1. BaGa2O3S in Imm2: HSE06 theoretical smallest valence-to-conduction band separation at the same k-point 4.38 eV, theoretical Eg^SOC 4.38 eV
2. Cu2Zn3 in P-3m1: r²SCAN L* 88, a* (CIELAB colour) -3, b* value 17, C*ab 17
3. Ba2BiHfO6 in I4/m: r²SCAN DOS at the Fermi level (SOC included) 0.25 per eV per atom
4. Er2OS2 in P21/c: r²SCAN electron effective mass me* along the b direction 1.3 m_e, electron effective mass along a direction 19° from [001] 2.7 m_e, effective mass of electrons at an angle of 19° to the normal of the (100) plane 9.0 m_e